Simulation summary

We ran PET-OMat-S (machine-learned potential) on BeMg3Hg3S7 in R3m and found that its lowest q = 0 optical phonon frequency ν_opt (minus sign if imaginary) is 18.70 cm-1.
When YPbPI₂ in P-6m2 (at 2 GPa) is calculated with PBE+D3(BJ), the lowest q = 0 optical phonon frequency ν_opt (minus sign if imaginary) is -131.4 cm-1.
When AgCuCl₂ in R-3m is calculated with GFN1-xTB (tight binding), the lowest q = 0 optical phonon frequency ν_opt (minus sign if imaginary) is 65.76 cm-1.
We ran PET-OMat-S (machine-learned potential) on LiYTe₂ in R-3m (on the lattice of LiSbTe2) and found that its lowest q = 0 optical phonon frequency ν_opt (minus sign if imaginary) is 87.95 cm-1.